Task: estimate the transition-state theory on ωB97M-V//r²SCAN+rVV10 result for the reaction O-H* + MoO2Cl2 → O-MoO2Cl* + HCl at a full inhibitor layer of phenol (bound by phenol + OH* → C6H5O* + H2O; 4.1 per nm²), less one molecule per cell, on a-SiO2 with an OH site density of 4.1 sites/nm² (in-plane cell area 1.45 nm², pressure of the gas 10 Pa) (remark: not checked against measurements; one patch of a glass that a learned potential made; the slab has a lower form; with estimated vibrations).
Answer: log10 of the net rate per site in s⁻¹, ignoring competing reactions (250 °C) -9.5, log10 of the net rate per site in s⁻¹, ignoring competing reactions (400 °C) -7.6 and log10 of the net rate per site in s⁻¹, ignoring competing reactions (550 °C) -6.3

Q: What does transition-state theory on optB88-vdW//r²SCAN+rVV10 give for the reaction Si(NCO)4 → Si(NCO)3* + NCO* at a full inhibitor layer of butanethiol (bound by BuSH → C4H9S* + ½ H2; 5.9 per nm²) on clean Mo(110) (in-plane cell area 1.54 nm², pressure of the gas 10 Pa) (remark: not checked against measurements; from a constrained structure, not a true saddle; its electronic state is in doubt; the inhibitors move aside, over an unknown barrier; the top may be a constrained point on the way into the layer; with estimated vibrations)?
A: The log10 of the net rate per site in s⁻¹, ignoring competing reactions (150 °C) is -37.1, the log10 of the net rate per site in s⁻¹, ignoring competing reactions (250 °C) is -31.2 and the log10 of the net rate per site in s⁻¹, ignoring competing reactions (350 °C) is -27.2.

Task: estimate the transition-state theory on optB88-vdW//r²SCAN+rVV10 result for the reaction Al(iBu)3 → Al(iBu)2* + iBu* (Al(iBu)3 = triisobutylaluminium) at a full inhibitor layer of aniline (bound by aniline → C6H6N* + ½ H2; 1.9 per nm²) on clean Ru(0001) (in-plane cell area 1.57 nm², pressure of the gas 10 Pa) (remark: not checked against measurements; an unconfirmed saddle; the product can fall back, so it assumes a further step that takes 1 s; with estimated vibrations).
Answer: log10 of the net rate per site in s⁻¹, ignoring competing reactions (150 °C) -11.9, log10 of the net rate per site in s⁻¹, ignoring competing reactions (250 °C) -9.6 and log10 of the net rate per site in s⁻¹, ignoring competing reactions (350 °C) -8.1

Q: What does transition-state theory on rev-vdW-DF2//r²SCAN+rVV10 give for the reaction Ru(tmm)(CO)3 → C7H5O3Ru* + H* (by C-H scission; Ru(tmm)(CO)3 = tricarbonyl(trimethylenemethane)ruthenium) at a full inhibitor layer of aniline (bound by aniline → C6H6N* + ½ H2; 2.7 per nm²) on clean W(110) (in-plane cell area 1.48 nm², pressure of the gas 10 Pa) (remark: not checked against measurements; an unconfirmed saddle; assumes that the H is carried off; with estimated vibrations)?
A: The log10 of the net rate per site in s⁻¹, ignoring competing reactions (150 °C) is -13.1, the log10 of the net rate per site in s⁻¹, ignoring competing reactions (250 °C) is -11.3 and the log10 of the net rate per site in s⁻¹, ignoring competing reactions (350 °C) is -10.0.

Q: What does transition-state theory on r²SCAN+rVV10 give for the reaction Ru(tmm)(CO)3 → Ru(tmm)(CO)2* + CO (Ru(tmm)(CO)3 = tricarbonyl(trimethylenemethane)ruthenium) at a full inhibitor layer of aniline (bound by aniline → C6H6N* + H*; 2.7 per nm²), less one molecule per cell, on clean amorphous Al2O3 (in-plane cell area 1.11 nm², pressure of the gas 10 Pa) (remark: not checked against measurements; an unconfirmed saddle; one patch of a glass that a learned potential made; with estimated vibrations)?
A: The log10 of the net rate per site in s⁻¹, ignoring competing reactions (150 °C) is -13.1, the log10 of the net rate per site in s⁻¹, ignoring competing reactions (250 °C) is -10.5 and the log10 of the net rate per site in s⁻¹, ignoring competing reactions (350 °C) is -8.7.

Q: What does transition-state theory on optB88-vdW//r²SCAN+rVV10 give for the reaction Ru(tmm)(CO)3 → Ru(tmm)(CO)2* + CO (Ru(tmm)(CO)3 = tricarbonyl(trimethylenemethane)ruthenium) at a full inhibitor layer of 3-hexyne (bound by hexyne + H* → C6H11*; 3.1 per nm²) on TiN(111) covered by a complete O layer continuing the N sublattice, with H on one third of the O atoms (in-plane cell area 1.62 nm², pressure of the gas 10 Pa) (remark: not checked against measurements; from a constrained structure, not a true saddle; the final products' energy is unknown; with estimated vibrations)?
A: The log10 of the net rate per site in s⁻¹, ignoring competing reactions (150 °C) is -63.6, the log10 of the net rate per site in s⁻¹, ignoring competing reactions (250 °C) is -51.5 and the log10 of the net rate per site in s⁻¹, ignoring competing reactions (350 °C) is -43.3.

Task: estimate the transition-state theory on r²SCAN+rVV10 result for the reaction O-[C2H6ClSi]* + Hf(NMe2)4 → O-Hf(NMe2)3* + [C2H6ClSi]NMe2 (Hf(NMe2)4 = tetrakis(dimethylamido)hafnium) at a full inhibitor layer of dichlorodimethylsilane (bound by SiMe2Cl2 + H* → SiC2H6Cl* + HCl; 3.3 per nm²), less one molecule per cell, on a-HfO2 with an OH site density of 6.7 sites/nm² (in-plane cell area 1.19 nm², pressure of the gas 10 Pa) (remark: not checked against measurements; an unconfirmed saddle; one patch of a glass that a learned potential made; with estimated vibrations).
Answer: log10 of the net rate per site in s⁻¹, ignoring competing reactions (150 °C) -19.1, log10 of the net rate per site in s⁻¹, ignoring competing reactions (250 °C) -16.7 and log10 of the net rate per site in s⁻¹, ignoring competing reactions (350 °C) -15.1

Task: estimate the transition-state theory on rev-vdW-DF2//r²SCAN+rVV10 result for the reaction C4H9S* + H2O → Et2S + OH* at a full inhibitor layer of diethyl sulfide (bound by Et2S → C4H9S* + ½ H2; 2.7 per nm²) on bare Cu(111) (1.48 nm² cell, gas at 10 Pa) (remark: r2SCAN+rVV10 missed its lab check on layers' densities and losses).
Answer: log10 of the net rate per site in s⁻¹, ignoring competing reactions (150 °C) -2.0, log10 of the net rate per site in s⁻¹, ignoring competing reactions (250 °C) -1.4, log10 of the net rate per site in s⁻¹, ignoring competing reactions (350 °C) -1.0 and log10 of the net rate per site in s⁻¹, ignoring competing reactions (450 °C) -0.7

Task: estimate the transition-state theory on optB88-vdW//r²SCAN+rVV10 result for the reaction [C6H5N]H* + Hf(NMe2)4 → [C6H5N]Hf(NMe2)3* + HNMe2 (Hf(NMe2)4 = tetrakis(dimethylamido)hafnium) at a full inhibitor layer of aniline (bound by aniline → C6H6N* + H*; 3.6 per nm²), less one molecule per cell, on clean CoSi2(111) surface with Si-Co-Si trilayer termination (in-plane cell area 1.10 nm², pressure of the gas 10 Pa) (remark: not checked against measurements; an unconfirmed saddle; the true top may be higher; with estimated vibrations).
Answer: log10 of the net rate per site in s⁻¹, ignoring competing reactions (150 °C) -3.7, log10 of the net rate per site in s⁻¹, ignoring competing reactions (250 °C) -4.5 and log10 of the net rate per site in s⁻¹, ignoring competing reactions (350 °C) -5.0

Task: estimate the transition-state theory on optB88-vdW//r²SCAN+rVV10 result for the reaction CoCp2 → C10H9Co* + H* (by C-H scission; CoCp2 = bis(cyclopentadienyl)cobalt) at a full inhibitor layer of acetic acid (bound by AcOH → C2H3O2* + ½ H2; 6.8 per nm²), less one molecule per cell, on bare Co(0001) (1.47 nm² cell, gas at 10 Pa) (remark: not checked against measurements; assumes that the H is carried off; its electronic state is in doubt; the inhibitors move aside, over an unknown barrier; with estimated vibrations).
Answer: log10 of the net rate per site in s⁻¹, ignoring competing reactions (150 °C) -5.7, log10 of the net rate per site in s⁻¹, ignoring competing reactions (250 °C) -4.8 and log10 of the net rate per site in s⁻¹, ignoring competing reactions (350 °C) -4.3

Q: What does transition-state theory on ωB97M-V//r²SCAN+rVV10 give for the reaction [C4H9O3P]H* + HfCl4 → [C4H9O3P]HfCl3* + HCl at a full inhibitor layer of butylphosphonic acid (bound by BuPO3H2 + OH* → PC4H10O3* + H2O; 1.4 per nm²) on amorphous WO3 with 4.1 OH/nm² (model of the native oxide on W) (in-plane cell area 1.46 nm², pressure of the gas 10 Pa) (remark: not checked against measurements; an unconfirmed saddle; one patch of a glass that a learned potential made; with estimated vibrations)?
A: The log10 of the net rate per site in s⁻¹, ignoring competing reactions (150 °C) is 4.2, the log10 of the net rate per site in s⁻¹, ignoring competing reactions (250 °C) is 4.1 and the log10 of the net rate per site in s⁻¹, ignoring competing reactions (350 °C) is 4.0.

Q: What does transition-state theory on r²SCAN+rVV10 give for the reaction O-[C4H12NSi]* + Hf(NMe2)4 → O-Hf(NMe2)3* + [C4H12NSi]NMe2 (Hf(NMe2)4 = tetrakis(dimethylamido)hafnium) at a full inhibitor layer of bis(dimethylamino)dimethylsilane (bound by SiMe2(NMe2)2 + H* → SiC4H12N* + C2H7N; 1.9 per nm²) on model Ru native oxide: disordered RuO2 overlayer on Ru(0001), 3.8 OH per nm² (in-plane cell area 1.57 nm², pressure of the gas 10 Pa) (remark: not checked against measurements; from a constrained structure, not a true saddle; one patch of a glass that a learned potential made; with estimated vibrations)?
A: The log10 of the net rate per site in s⁻¹, ignoring competing reactions (150 °C) is -6.3, the log10 of the net rate per site in s⁻¹, ignoring competing reactions (250 °C) is -6.1 and the log10 of the net rate per site in s⁻¹, ignoring competing reactions (350 °C) is -6.0.

Q: What does transition-state theory on r²SCAN+rVV10 give for the reaction Si3H8 → SiH(SiH3)2* + H* (opening one of the surface's Si-Ge bonds) on H-terminated Si0.5Ge0.5(100)-(2×1) (one H per dimer atom) (in-plane cell area 1.22 nm², pressure of the gas 10 Pa) (remark: this method missed its lab check on sticking probabilities; one random arrangement of the alloy; with estimated vibrations)?
A: The log10 of the net rate per site in s⁻¹, ignoring competing reactions (150 °C) is -19.5, the log10 of the net rate per site in s⁻¹, ignoring competing reactions (250 °C) is -15.7, the log10 of the net rate per site in s⁻¹, ignoring competing reactions (350 °C) is -13.1 and the log10 of the net rate per site in s⁻¹, ignoring competing reactions (450 °C) is -11.2.